DFT results

r²SCAN predicts that MoB2O6 in C2 has a density-of-states mass of conduction electrons of 4.5 m0, an electron effective density of states (Nc) at 300 K of 2.4e+20 cm⁻³, an energy offset of the second conduction band from the first of 0.24 eV, an effective hole mass of 2.8 m0, a hole density-of-states effective mass of 4.6 m0 and a valence-band effective DOS at 300 K of 2.5e+20 cm⁻³. r²SCAN gives monoclinic Ca9CdO10 in C2/m, no. 12 a density-of-states mass of conduction electrons of 0.50 m0, an electron effective density of states (Nc) at 300 K of 9e+18 cm⁻³, an energy offset of the second conduction band from the first of 0.71 eV, an effective hole mass of 3.6 m0, a hole density-of-states effective mass of 10 m0 and a valence-band effective DOS at 300 K of 8.4e+20 cm⁻³. r2SCAN+rVV10 predicts that RbTlS5 in Cm has a density-of-states mass of conduction electrons of 1.9 m0, an electron effective density of states (Nc) at 300 K of 6.5e+19 cm⁻³, an energy offset of the second conduction band from the first of 0.78 eV, an effective hole mass of 1.6 m0, a hole density-of-states effective mass of 2.6 m0 and a valence-band effective DOS at 300 K of 1e+20 cm⁻³. r2SCAN+rVV10 gives CsTlGeBr4 in I4mm a density-of-states mass of conduction electrons of 0.91 m0, an electron effective density of states (Nc) at 300 K of 2.2e+19 cm⁻³, an energy offset of the second conduction band from the first of 0.00 eV, an effective hole mass of 0.15 m0, a hole density-of-states effective mass of 0.55 m0 and a valence-band effective DOS at 300 K of 1e+19 cm⁻³. r2SCAN+U gives Y2MnF8 in C2/m a density-of-states mass of conduction electrons of 1.0 m0, an electron effective density of states (Nc) at 300 K of 2.6e+19 cm⁻³, an energy distance to the next-lowest conduction band with the same spin orientation of 0.10 eV, a hole density-of-states effective mass of 31 m0, a valence-band effective DOS at 300 K of 4.2e+21 cm⁻³ and a valence-band separation Ev1 − Ev2 within the VBM spin channel of 0.03 eV. r2SCAN+rVV10 predicts that tetragonal Ba4In2Te2S5 in P4/mbm, no. 127 has a density-of-states mass of conduction electrons of 4.5 m0, an electron effective density of states (Nc) at 300 K of 2.4e+20 cm⁻³, an energy offset of the second conduction band from the first of 0.00 eV, an effective hole mass of 0.85 m0, a hole density-of-states effective mass of 2.4 m0 and a valence-band effective DOS at 300 K of 9.3e+19 cm⁻³. r²SCAN gives MgCN2 in R-3m a density-of-states mass of conduction electrons of 2.2 m0, an electron effective density of states (Nc) at 300 K of 8.4e+19 cm⁻³, an energy offset of the second conduction band from the first of 3.02 eV, an effective hole mass of 1.6 m0, a hole density-of-states effective mass of 3.2 m0 and a valence-band effective DOS at 300 K of 1.5e+20 cm⁻³. r2SCAN+U gives rhombohedral CoThF6 in R-3, no. 148 a density-of-states mass of conduction electrons of 41 m0, an electron effective density of states (Nc) at 300 K of 6.7e+21 cm⁻³, an energy distance to the next-lowest conduction band with the same spin orientation of 0.94 eV, an energy offset to the CBM of the other spin channel of 0.96 eV, an effective hole mass of 34 m0 and a hole density-of-states effective mass of 22 m0. r2SCAN+U predicts that triclinic CrVO3 in P1, no. 1 has a density-of-states mass of conduction electrons of 8.8 m0, an electron effective density of states (Nc) at 300 K of 6.6e+20 cm⁻³, an energy distance to the next-lowest conduction band with the same spin orientation of 0.14 eV, an effective hole mass of 15 m0, a hole density-of-states effective mass of 11 m0 and a valence-band effective DOS at 300 K of 8.9e+20 cm⁻³. r²SCAN gives triclinic IrSi3P3 in P1, no. 1 a density-of-states mass of conduction electrons of 0.90 m0, an electron effective density of states (Nc) at 300 K of 2.2e+19 cm⁻³, an energy offset of the second conduction band from the first of 0.18 eV, an effective hole mass of 0.32 m0, a hole density-of-states effective mass of 0.92 m0 and a valence-band effective DOS at 300 K of 2.2e+19 cm⁻³. r²SCAN gives monoclinic Cu2Al2TeS3 in C2, no. 5 a density-of-states mass of conduction electrons of 0.28 m0, an electron effective density of states (Nc) at 300 K of 3.8e+18 cm⁻³, an energy offset of the second conduction band from the first of 0.96 eV, an effective hole mass of 0.90 m0, a hole density-of-states effective mass of 1.1 m0 and a valence-band effective DOS at 300 K of 2.9e+19 cm⁻³. r2SCAN+U predicts that hexagonal Rb2USi3O9 in P63/m, no. 176 has a density-of-states mass of conduction electrons of 34 m0, an electron effective density of states (Nc) at 300 K of 5e+21 cm⁻³, an energy distance to the next-lowest conduction band with the same spin orientation of 0.00 eV, a hole density-of-states effective mass of 28 m0, a valence-band effective DOS at 300 K of 3.7e+21 cm⁻³ and a valence-band separation Ev1 − Ev2 within the VBM spin channel of 0.24 eV. r2SCAN+U+rVV10 predicts that monoclinic C2H10MoN2O10S2 in C2/c, no. 15 has a density-of-states mass of conduction electrons of 11 m0, an electron effective density of states (Nc) at 300 K of 9.5e+20 cm⁻³, an energy offset of the second conduction band from the first of 0.01 eV, an effective hole mass of 8.8 m0, a hole density-of-states effective mass of 7.4 m0 and a valence-band effective DOS at 300 K of 5.1e+20 cm⁻³. r2SCAN+rVV10 predicts that rhombohedral K3LuCl6 in R-3, no. 148 has a density-of-states mass of conduction electrons of 0.52 m0, an electron effective density of states (Nc) at 300 K of 9.4e+18 cm⁻³, an energy offset of the second conduction band from the first of 0.41 eV, an effective hole mass of 5.1 m0, a hole density-of-states effective mass of 4.3 m0 and a valence-band effective DOS at 300 K of 2.2e+20 cm⁻³. r2SCAN+U predicts that tetragonal CsSr2Cr2F11 in I4/mmm, no. 139 has a density-of-states mass of conduction electrons of 4.3 m0, an electron effective density of states (Nc) at 300 K of 2.2e+20 cm⁻³, an energy distance to the next-lowest conduction band with the same spin orientation of 0.19 eV, a hole density-of-states effective mass of 28 m0, a valence-band effective DOS at 300 K of 3.7e+21 cm⁻³ and a valence-band separation Ev1 − Ev2 within the VBM spin channel of 0.00 eV. r²SCAN gives orthorhombic RbCuMgF6 in Imma, no. 74 a density-of-states mass of conduction electrons of 11 m0, an electron effective density of states (Nc) at 300 K of 9.3e+20 cm⁻³, an energy distance to the next-lowest conduction band with the same spin orientation of 0.36 eV, an effective hole mass of 14 m0, a hole density-of-states effective mass of 19 m0 and a valence-band effective DOS at 300 K of 2e+21 cm⁻³. r2SCAN+rVV10 gives HgIn2NpBr6 in R3 a density-of-states mass of conduction electrons of 15 m0, an electron effective density of states (Nc) at 300 K of 1.4e+21 cm⁻³, an energy distance to the next-lowest conduction band with the same spin orientation of 0.01 eV, an effective hole mass of 1.5 m0, a hole density-of-states effective mass of 1.6 m0 and a valence-band effective DOS at 300 K of 5e+19 cm⁻³. r2SCAN+U predicts that cubic LaMn3Sc4O12 in Im-3, no. 204 has a density-of-states mass of conduction electrons of 9.3 m0, an electron effective density of states (Nc) at 300 K of 7.1e+20 cm⁻³, an energy distance to the next-lowest conduction band with the same spin orientation of 0.00 eV, an effective hole mass of 2.4 m0, a hole density-of-states effective mass of 8.2 m0 and a valence-band effective DOS at 300 K of 5.9e+20 cm⁻³. r2SCAN+rVV10 predicts that Tl2SrUSe4 in P2/m has a density-of-states mass of conduction electrons of 2.3 m0, an electron effective density of states (Nc) at 300 K of 9e+19 cm⁻³, an energy distance to the next-lowest conduction band with the same spin orientation of 0.18 eV, an effective hole mass of 2.1 m0, a hole density-of-states effective mass of 3.2 m0 and a valence-band effective DOS at 300 K of 1.5e+20 cm⁻³. r²SCAN predicts that Zn2SnGeN4 in I-4 has a density-of-states mass of conduction electrons of 0.13 m0, an electron effective density of states (Nc) at 300 K of 1.2e+18 cm⁻³, an energy offset of the second conduction band from the first of 2.35 eV, an effective hole mass of 1.1 m0, a hole density-of-states effective mass of 3.8 m0 and a valence-band effective DOS at 300 K of 1.9e+20 cm⁻³. r²SCAN predicts that rhombohedral NaYS2 (sodium yttrium sulfide) in R-3m, no. 166 has a density-of-states mass of conduction electrons of 1.4 m0, an electron effective density of states (Nc) at 300 K of 4.4e+19 cm⁻³, an energy offset of the second conduction band from the first of 2.60 eV, an effective hole mass of 1.1 m0, a hole density-of-states effective mass of 2.3 m0 and a valence-band effective DOS at 300 K of 8.5e+19 cm⁻³. r2SCAN+U predicts that triclinic NiNb3(PO4)6 in P1, no. 1 has a density-of-states mass of conduction electrons of 2.3 m0, an electron effective density of states (Nc) at 300 K of 8.9e+19 cm⁻³, an energy distance to the next-lowest conduction band with the same spin orientation of 2.56 eV, an energy offset to the CBM of the other spin channel of 2.34 eV, an effective hole mass of 6.3 m0 and a hole density-of-states effective mass of 6.1 m0. r2SCAN+rVV10 predicts that triclinic C2H4CuN8O2 in P-1, no. 2 has a density-of-states mass of conduction electrons of 5.4 m0, an electron effective density of states (Nc) at 300 K of 3.2e+20 cm⁻³, an energy distance to the next-lowest conduction band with the same spin orientation of 0.01 eV, an energy offset to the CBM of the other spin channel of 2.38 eV, an effective hole mass of 9.1 m0 and a hole density-of-states effective mass of 7.6 m0. r²SCAN predicts that orthorhombic CaZnZr2N4 in Cmcm, no. 63 has a density-of-states mass of conduction electrons of 0.82 m0, an electron effective density of states (Nc) at 300 K of 1.9e+19 cm⁻³, an energy offset of the second conduction band from the first of 0.07 eV, an effective hole mass of 1.2 m0, a hole density-of-states effective mass of 2.2 m0 and a valence-band effective DOS at 300 K of 8.4e+19 cm⁻³. r²SCAN predicts that tetragonal Cs2GaH5 in I4mm, no. 107 has a density-of-states mass of conduction electrons of 1.1 m0, an electron effective density of states (Nc) at 300 K of 2.7e+19 cm⁻³, an energy offset of the second conduction band from the first of 1.03 eV, an effective hole mass of 1.7 m0, a hole density-of-states effective mass of 1.5 m0 and a valence-band effective DOS at 300 K of 4.8e+19 cm⁻³. r2SCAN+rVV10 predicts that Pb2SeBr2 in R-3m has a density-of-states mass of conduction electrons of 0.38 m0, an electron effective density of states (Nc) at 300 K of 5.8e+18 cm⁻³, an energy offset of the second conduction band from the first of 1.32 eV, an effective hole mass of 0.63 m0, a hole density-of-states effective mass of 0.60 m0 and a valence-band effective DOS at 300 K of 1.2e+19 cm⁻³. r²SCAN gives SrY2F8 in C2/m a density-of-states mass of conduction electrons of 1.1 m0, an electron effective density of states (Nc) at 300 K of 2.9e+19 cm⁻³, an energy offset of the second conduction band from the first of 0.61 eV, an effective hole mass of 7.3 m0, a hole density-of-states effective mass of 7.5 m0 and a valence-band effective DOS at 300 K of 5.2e+20 cm⁻³. r2SCAN+rVV10 predicts that rhombohedral BaSrNCl in R-3m, no. 166 has a density-of-states mass of conduction electrons of 1.3 m0, an electron effective density of states (Nc) at 300 K of 3.8e+19 cm⁻³, an energy offset of the second conduction band from the first of 0.43 eV, an effective hole mass of 7.5 m0, a hole density-of-states effective mass of 12 m0 and a valence-band effective DOS at 300 K of 9.9e+20 cm⁻³. r2SCAN+rVV10 gives cubic In5AlCl8 in F-43m, no. 216 a density-of-states mass of conduction electrons of 3.2 m0, an electron effective density of states (Nc) at 300 K of 1.4e+20 cm⁻³, an energy offset of the second conduction band from the first of 0.00 eV, an effective hole mass of 3.4 m0, a hole density-of-states effective mass of 7.8 m0 and a valence-band effective DOS at 300 K of 5.4e+20 cm⁻³. r²SCAN predicts that orthorhombic SrMnOS in Cmc21, no. 36 has a density-of-states mass of conduction electrons of 1.3 m0, an electron effective density of states (Nc) at 300 K of 3.8e+19 cm⁻³, an energy distance to the next-lowest conduction band with the same spin orientation of 0.05 eV, an effective hole mass of 5.6 m0, a hole density-of-states effective mass of 10 m0 and a valence-band effective DOS at 300 K of 8.4e+20 cm⁻³. r2SCAN+U+rVV10 gives monoclinic RbWCl6 in C2/c, no. 15 a density-of-states mass of conduction electrons of 7.7 m0, an electron effective density of states (Nc) at 300 K of 5.4e+20 cm⁻³, an energy distance to the next-lowest conduction band with the same spin orientation of 0.02 eV, an effective hole mass of 7.2 m0, a hole density-of-states effective mass of 7.5 m0 and a valence-band effective DOS at 300 K of 5.2e+20 cm⁻³. r²SCAN predicts that Ag2HP3O9 in P-1 has a density-of-states mass of conduction electrons of 0.64 m0, an electron effective density of states (Nc) at 300 K of 1.3e+19 cm⁻³, an energy offset of the second conduction band from the first of 2.43 eV, an effective hole mass of 21 m0, a hole density-of-states effective mass of 13 m0 and a valence-band effective DOS at 300 K of 1.2e+21 cm⁻³.